Simulation summary

ruthenium metal [P6_3/mmc], Ru-site Ta at an ⟨a⟩ edge dislocation of the prismatic slip system, dislocation with 1/3⟨11-20⟩ Burgers vector on the (1-100) slip plane, line sense along [0001], supercell length 8.5 Å per defect along the line
functional: PBEsol
distance from Ta to its nearest atom (in the bulk): 2.66 Å
Löwdin charge of Ta (in the bulk): 0.14 e

H2S adsorbed on H-terminated Si(100)-(2×1) with one H per dimer atom, associative (non-dissociative) adsorption at 0.85 nm⁻²
functional: ωB97M-V//r2SCAN+rVV10
remark: not checked against measurements
adsorption energy (negative if bound): -0.25 eV

amorphous InGaZnO4 with 6.9 OH per nm², adsorbed product of the step O-H* + O-AlMe2* → (O)2AlMe* + CH4 (earlier: AlMe3 monomer binds at O-H and loses Me as CH4), coverage 0.86 per nm²
functional: r2SCAN on r2SCAN+rVV10 geometries
remark: one small patch, and a learned potential made the glass; the surface is metastable, as it has a lower form; the product may have lower forms
shift of the vacuum level by the adsorbate (relative to the adsorbate-free surface): 0.57 eV

amorphous Ga-Zn oxide (Ga:Zn = 5:1), Ga atom (neighbours O at 1.85, 1.86, 1.91 and 1.96 Å; nearest metal Ga at 2.78 Å; 1.59 Å from the defect) at an O vacancy (charge +1; the missing O was bonded to 2 Ga and 1 Zn; nearest metals Ga at 1.6 Å, Ga at 1.7 Å, Zn at 2.2 Å, Ga at 2.9 Å and Ga at 3.2 Å)
functional: r2SCAN
remark: not checked against measurements; a learned potential made the glass; this method's Ga and In couplings were 30 to 70% too small in two measured radicals; the isotropic part lacks core polarization; this form is never the stable one in HSE06
isotropic ⁶⁹Ga hyperfine coupling: 860 MHz
principal ⁶⁹Ga hyperfine value (smallest in size): 825 MHz
principal ⁶⁹Ga hyperfine value (middle in size): 828 MHz
principal ⁶⁹Ga hyperfine value (largest in size): 926 MHz

baddeleyite-type hafnium dioxide, substitutional Mn impurity at the Hf site, net spin moment: 5 μB for charge +2, 4 μB for charge +1
functional: HSE06 + one-dimensional multiphonon theory
remark: the spin is unsure; the host also self-traps holes; such values missed their lab check badly, and real capture can be far faster
direct multiphonon capture cross-section at 300 K (hole capture at charge +1): 6.9e-19 cm²
direct multiphonon capture cross-section at 150 K (hole capture at charge +1): 1.1e-20 cm²
direct multiphonon capture cross-section at 450 K (hole capture at charge +1): 4.8e-18 cm²
direct multiphonon capture coefficient at 300 K (hole capture at charge +1): 4.6e-12 cm³/s
activation energy of the capture cross-section near 300 K (hole capture at charge +1): 0.14 eV

amorphous In-Ga-Zn oxide (In:Ga:Zn = 1:3:6), O atom (bonded to 1 Ga and 3 Zn; 2.92 Å from the defect) at an O vacancy holding two H (charge 0; as two H on metals; the missing O was bonded to 1 Ga and 3 Zn; nearest metals Zn at 2.0 Å, Zn at 2.1 Å, Ga at 2.6 Å, Zn at 2.8 Å and Zn at 3.3 Å)
functional: LAK on r2SCAN geometries
remark: such values missed their lab check; a learned potential made the glass
quadrupole coupling C_Q of ¹⁷O: 3.53 MHz

GeH4 adsorbed on bare Si0.5Ge0.5(100), with buckled dimers (p(2×2)), coverage 0.82 per nm², intact
functional: HSE06-D3//r2SCAN+rVV10
remark: the same calculation in r2SCAN+rVV10 missed its lab check; one random arrangement of the alloy
adsorption energy (negative if bound): -0.60 eV

SiO2(101) (α-cristobalite, 4.9 single silanols/nm²), band of the O-H stretch of hydrogen-bonded OH bonded to Si (the higher in wavenumber of 2 such; one mode per cell) at the reacting site after the step O-H* + SiMe2(NMe2)2 → O-SiMe2(NMe2)* + HNMe2, lateral cell size 1.6 nm²
functional: r2SCAN+rVV10
remark: not checked against measurements; the product may have lower forms
infrared intensity (per cell, field normal to the surface): 0.5 km/mol

bare monoclinic-phase ZrO2 (-111) substrate, O atom (bonded to H and C, and to Zr of the surface; donating an H bond to O) of intact adsorbed EtOH, at a coverage of 0.75/nm²
functional: PBEsol ΔSCF on r2SCAN+rVV10 geometries
remark: its lab check passed, but had no case like this
core-level O 1s binding energy (from the vacuum level of the adsorbate-free surface, calibrated to one measured line): 537.75 eV
core-level O 1s binding-energy shift (relative to the substrate's own line): 2.41 eV

gas-phase dissociative electron attachment e⁻ + Me2S2 → CH3SS + CH3⁻, parent molecule: dimethyl disulfide
functional: PBE0-D3(BJ)//ωB97X-D3(BJ)
remark: not checked against measurements
thermochemical threshold energy at 0 K: 2.48 eV

amorphous In-Zn-O with In:Zn = 1:3, O atom (neighbours Zn at 1.89 Å (which has 4 O), Zn at 1.98 Å (5 O), In at 2.13 Å (6 O), In at 2.22 Å (4 O); 3.19 Å from the defect) at an O vacancy (charge 0; the missing O was bonded to 2 In and 2 Zn; nearest metals Zn at 1.5 Å, In at 1.9 Å, In at 2.4 Å, Zn at 2.6 Å and Zn at 3.0 Å), broadening = 1 eV, energy calibrated to expt. ZnO peak
functional: r2SCAN with half a core hole
remark: such values missed their lab check; a learned potential made the glass; it may ionize in a larger cell; includes a lasting rearrangement of the glass
onset of the O K-edge absorption (where the cross-section reaches 0.25 Mb): 531.26 eV
centroid of the O K-edge absorption (over 528 to 548 eV): 538.77 eV
peak energy of the O K-edge absorption (1st of 2 peaks): 538.4 eV
peak energy of the O K-edge absorption (2nd of 2 peaks): 545.2 eV

adsorbate-free Mo(110), Al atom (in C4H10Al; bonded to 2 C, and to 4 Mo of the surface) of reacted AlEt3 (split into C4H10Al (on Mo) and C2H5 (on Mo)), at a coverage of 0.89/nm²
functional: r2SCAN ΔSCF on r2SCAN+rVV10 geometries
remark: not checked against measurements; other products may be lower
core-level Al 2p3/2 binding-energy shift (relative to Al bonded to 3 C in gaseous AlEt3, after adding the adsorbate-free surface's work function): -2.16 eV
initial-state part of the Al 2p3/2 shift (relative to Al bonded to 3 C in gaseous AlEt3, after adding the adsorbate-free surface's work function): 0.99 eV
final-state (screening) part of the Al 2p3/2 shift (relative to Al bonded to 3 C in gaseous AlEt3, after adding the adsorbate-free surface's work function): -3.15 eV

clean copper (100) surface, reaction HfCl4 → HfCl3* + Cl* at a full inhibitor layer of (dimethylamino)trimethylsilane (bound by SiMe3(NMe2) → SiC5H14N* + ½ H2; 2.0 per nm²), less one molecule per cell,, lateral cell area: 1.01 nm²
functional: r2SCAN+rVV10
remark: not checked against measurements
transition-state energy (relative to the separated reactants): -1.52 eV
activation barrier (from the adsorbed state): 0.36 eV
shift of the transition-state energy by the inhibitor (inhibited less uninhibited surface, each at its best site): -0.16 eV
reaction energy (from the separated reactants to the adsorbed products): -1.56 eV

single H trapped at an O vacancy in amorphous In–Zn–O with an In:Zn cation ratio of 1:1, mean across sites, EF at CBM, reservoirs ½O2 and ½H2
functional: HISS
remark: a learned potential made the glass; not checked against measurements; some of its traps are shallow in r2SCAN, and may ionise in a larger cell
formation energy (charge -1): 4.76 eV

H-elimination step SiHN(C(CH3)(NCH3))(CH3)(ad) → SiN(C(CH3)(NCH3))(CH3)(ad) + H(ad) on Ni(111)
functional: harmonic transition-state theory on r2SCAN+rVV10//rev-vdW-DF2
remark: the same calculation in rev-vdW-DF2 missed its lab check on barriers
log10 of the forward rate constant in s⁻¹ (200 °C): 8.6
log10 of the forward rate constant in s⁻¹ (300 °C): 9.2
log10 of the forward rate constant in s⁻¹ (400 °C): 9.7
log10 of the backward rate constant in s⁻¹ (300 °C, per site at unit coverages): 6.9

HZO [Pc], substitutional F impurity at the O site next to a substitutional F impurity at the O site, ordered alloy, lowest-energy configuration for each charge state
functional: HSE06
remark: the pair may not be bound; not checked against measurements
change in formation energy at a hydrostatic volume change of -1.5% (charge +2, Fermi level at the valence band top): 31 meV
change in formation energy at a hydrostatic volume change of +1.5% (charge +2, Fermi level at the valence band top): -45 meV
change in formation energy at -2% biaxial strain in the (001) plane (charge +2, Fermi level at the valence band top): 70 meV
change in formation energy at +2% biaxial strain in the (001) plane (charge +2, Fermi level at the valence band top): -101 meV
change in formation energy at -1% strain under uniaxial stress along [100] (charge +2, Fermi level at the valence band top): 55 meV
change in formation energy at +1% strain under uniaxial stress along [100] (charge +2, Fermi level at the valence band top): -53 meV

gas-phase reaction Te(SMe)2 → Te(SMe) + SMe
functional: a collision-limit estimate on PBE0-D3(BJ)
remark: not checked against measurements
log10 of an upper bound on the high-pressure rate constant in s⁻¹ (200 °C): -4.3
log10 of an upper bound on the high-pressure rate constant in s⁻¹ (300 °C): -0.3
log10 of an upper bound on the high-pressure rate constant in s⁻¹ (400 °C): 2.5

amorphous In-Ga-Zn-O (In:Ga:Zn = 1:2:1), Ga atom (neighbours O at 1.82, 1.85, 1.89 and 2.02 Å; nearest metal Ga at 2.80 Å; 2.25 Å from the defect) at an O vacancy (charge +2; the missing O was bonded to 2 Ga and 1 Zn; nearest metals Zn at 2.2 Å, Ga at 2.3 Å, Ga at 2.6 Å, Zn at 3.3 Å and Zn at 3.5 Å)
functional: r2SCAN ΔSCF
remark: not checked against measurements; a learned potential made the glass; without the cell's charged background, about 0.2 eV higher per unit of positive charge
core-level Ga 2p binding-energy shift (relative to its element's mean in the defect-free film): 1.11 eV

Sn interstitial in a-Si3N4, Fermi energy at midgap
functional: DD-PBE0 on r2SCAN geometries
remark: not checked against measurements; a learned potential made the glass; no lower charge was tried; the guest binds to a flaw of the glass in some cells
most stable charge state: 0.00 e

unfunctionalized (0001) face of hexagonal La2O3, N atom (in C6H18HfN3; bonded to 2 C and Hf; one of 2 alike) of the adsorbed product of the step Hf(NMe2)4 → Hf(NMe2)3* + NMe2*, at a coverage of 0.83/nm²
functional: r2SCAN+rVV10
remark: the product may have lower forms
shortest bond length N-C: 1.44 Å
longest bond length N-C: 1.45 Å
bond length N-Hf: 2.08 Å
height above the adsorbate-free surface's top heavy atom: 3.8 Å

reactant complex of the gas-phase ligand exchange IrCp(CO)2 + Al(CH3)3 → Ir(CH3)(CO)2 + Al(CH3)2Cp, multiplicity = 1
functional: ωB97X-D3(BJ)
Ir-C distance (bond that the reaction breaks): 2.23 Å
Ir-C Mayer bond order (bond that the reaction breaks): 1.86
Al-C distance (bond that the reaction breaks): 1.98 Å
Al-C Mayer bond order (bond that the reaction breaks): 1.03
Ir-C distance (bond that the reaction forms): 3.66 Å
Ir-C Mayer bond order (bond that the reaction forms): 0.00

the aqueous cleavage of the Si-N bond of Si(NH2)2F-NH2 (a cluster model of silicon nitride) by acid hydrolysis with H3O⁺, 3 further explicit waters, etchant at 1 mol/L, associative path
functional: ωB97M-V/SMD//B3LYP-D4
remark: this method missed its lab check; the change with temperature is unreliable; ωB97M-V's Si-N barriers are far below those from measured etch rates
Gibbs energy barrier at 80 °C (largest rise from the reactants or any minimum reached first, even off the path): 45.8 kJ/mol
log10 of the Eyring rate per bond in s⁻¹ (80 °C, 1 mol/L of etchant): 6.1
Gibbs energy barrier at 160 °C (largest rise from the reactants or any minimum reached first, even off the path): 49.3 kJ/mol
log10 of the Eyring rate per bond in s⁻¹ (160 °C, 1 mol/L of etchant): 7.0

the reaction SiI2OC(CH3)(CHC(CH3)(O))* → SiIOC(CH3)(CHC(CH3)(O))* + I* on Ni/Si-terminated NiSi(111)
functional: r2SCAN+rVV10//rev-vdW-DF2
remark: the same calculation in rev-vdW-DF2 missed its lab check; no saddle was found on the path
energy of the proposed path's top above the adsorbed reactant: 0.33 eV

the gas-phase dissociation Ru(EtCp)Me → RuMe + EtCp
functional: PBE0-D3(BJ)//ωB97X-D3(BJ)
remark: not checked against measurements
bond dissociation energy at 0 K: 3.75 eV

ZrO2:La (Pca2₁, 12.5% cation-site substitution, 3.12% of O sites vacant for charge balance), fully relaxed Zr28La4O62 supercell, one special quasi-random structure
functional: PBEsol
remark: the polar phase is strongly distorted
mean static permittivity (at fixed strain): 31.5
static permittivity along the long axis a (at fixed strain): 25.1
static permittivity along b (at fixed strain): 32.8
static permittivity along the polar axis c (at fixed strain): 36.8

silicon–lanthanum neutral-atom pair in isolation, lowest state found, impact parameter b = 0, vs. Ecm
functional: scalar-relativistic MP2
remark: not checked against measurements; less sure, as one determinant describes the pair poorly
distance of closest approach (at 1 eV): 1.907 Å
distance of closest approach (at 3 eV): 1.819 Å
distance of closest approach (at 10 eV): 1.643 Å
distance of closest approach (at 30 eV): 1.413 Å

Rh(MeCp)(chd) adsorbed on Rh(111), chd: 1,3-cyclohexadiene
functional: detailed balance with unit sticking on r2SCAN+rVV10//rev-vdW-DF2
remark: the same calculation in rev-vdW-DF2 missed its lab check on binding energies; the slab's lower magnetic state isn't used
log10 of the desorption rate constant in s⁻¹ (200 °C): -1.1
log10 of the desorption rate constant in s⁻¹ (300 °C): 2.1
log10 of the desorption rate constant in s⁻¹ (400 °C): 4.3

the reaction TaI5* + Al* → TaI4* + AlI* on Al-terminated Al3Ta(110)
functional: harmonic transition-state theory on optB88-vdW//rev-vdW-DF2
remark: the same calculation in rev-vdW-DF2 missed its lab check on barriers; the surface itself rearranges; close to its periodic image, so may depend on the cell's size
log10 of the backward rate constant in s⁻¹ (300 °C, per site at unit coverages): 3.2

L12 scandium trialuminide [Pm-3m], DFT-r2SCAN optimised crystal structure
functional: r2SCAN + Boltzmann transport with a constant mean free path
remark: this method missed its lab check; the bands' parts of the mean Hall coefficient nearly cancel, so unequal scattering could change even its sign
apparent carrier density from the size of the mean Hall coefficient at 295 K: 25.0 ×10²² cm⁻³
Hall mobility at 295 K per nm of mean free path: 0.190 cm²/(V s)

amorphous In-Ga-Zn-O (In:Ga:Zn = 4:1:1), O atom (bonded to 2 In and 1 Ga; 2.73 Å from the defect) at an O vacancy holding one H (charge -1; as H on metal; the missing O was bonded to 2 In and 1 Ga; nearest metals In at 1.7 Å, In at 1.8 Å, In at 2.1 Å, In at 3.0 Å and In at 3.6 Å)
functional: r2SCAN
remark: not checked against measurements; a learned potential made the glass; it may ionize in a larger cell; metals trap two of the electrons, and in HSE06 such forms are almost never as stable as charge +1; without the cell's charged background, about 0.2 eV higher per unit of positive charge; with the core hole its sign may differ
initial-state O 1s binding-energy shift (relative to its element's mean in the defect-free film): -0.09 eV
initial-state O 1s binding-energy shift (relative to the same atom without the defect): 0.20 eV

a-Al2O3 (7.2 OH/nm²), reaction RuCpEt(CO)2 → Ru(C5H5)Et(CO)* + CO (RuCpEt(CO)2 = dicarbonyl(cyclopentadienyl)(ethyl)ruthenium), lateral cell area: 1.11 nm²
functional: ωB97M-V//r2SCAN+rVV10
remark: r2SCAN+rVV10 missed its lab check on barriers; includes a surface proton's move; one patch of a glass that a learned potential made; the slab has a lower form
activation barrier (from the adsorbed state): 2.02 eV

an isolated pair of neutral Br and Rh atoms, lowest electronic state found, classical scattering by the repulsive part of the potential, by centre-of-mass energy
functional: scalar-relativistic LDA
remark: not checked against measurements
momentum-transfer cross section (at 100 eV): 4.44 Å²
momentum-transfer cross section (at 300 eV): 2.93 Å²
momentum-transfer cross section (at 1000 eV): 1.62 Å²
momentum-transfer cross section (at 3000 eV): 0.849 Å²